Computed values

Ga<sub>5</sub>Al<sub>3</sub>As<sub>2</sub>Sb<sub>6</sub> (space group Pm, no. 6), neutral antimony vacancy (site 4 of 6), 32-atom supercell, elemental reference states by PET-MAD-S 1.6+D3(BJ) (machine-learned potential) -> formation enthalpy 3.3 eV
Dy4Ir7Ge6 (space group Im-3m), neutral Ge vacancy, 34-atom cell, from the pure elements by DFT (PBEsol) -> formation enthalpy 3.2 eV
Sc<sub>4</sub>RhNi<sub>2</sub> (space group R-3m, no. 166), neutral interstitial nickel, 28-atom supercell, elemental reference states by r2SCAN+rVV10 -> formation enthalpy -1.1 eV
LiFeTi<sub>2</sub>O<sub>6</sub> (space group R3, no. 146), neutral lithium-on-titanium antisite defect (6-fold site), 40-atom supercell, elemental reference states by r2SCAN meta-GGA (remark: not the ground state) -> formation enthalpy 8.1 eV
pseudo-hollandite TlCr<sub>5</sub>Se<sub>8</sub>, neutral selenium vacancy (site 4 of 4), 28-atom supercell, elemental reference states by r2SCAN meta-GGA -> formation enthalpy 2.4 eV
Nb12Al3Sn (space group Pmmm), neutral Nb vacancy (site 3 of 5), 32-atom cell, from the pure elements by DFT (PBEsol) -> formation enthalpy 2.5 eV
Rb4Zn2PbSn (space group Amm2), neutral Pb-on-Zn antisite, 32-atom cell, from the pure elements by DFT (PBEsol) -> formation enthalpy 0.4 eV
Sn<sub>2</sub>AsTe (space group P-3m1, no. 164), neutral tin vacancy (next to 6 As), 36-atom supercell, elemental reference states by BEEF-vdW (remark: doubtful: it includes the strain energy of another functional's geometry) -> formation enthalpy 0.7 eV
BaRh2B2 (space group I4/mmm), neutral B interstitial, 25-atom cell, from the pure elements by mBEEF (remark: doubtful: it includes the strain energy of another functional's geometry) -> formation enthalpy 1.0 eV
RuNiCuAl3 (space group P3m1), neutral Ni-on-Ru antisite, 36-atom cell, from the pure elements by r2SCAN meta-GGA -> formation enthalpy -0.1 eV
Ba<sub>9</sub>In<sub>4</sub>N (space group P-1, no. 2), neutral indium vacancy, 28-atom supercell, elemental reference states by rev-vdW-DF2 (remark: doubtful: it includes the strain energy of another functional's geometry) -> formation enthalpy 1.2 eV
ScTi2Pt9 (space group P4/mmm), neutral H interstitial, 24-atom cell, from the pure elements by DFT (PBEsol) -> formation enthalpy 0.5 eV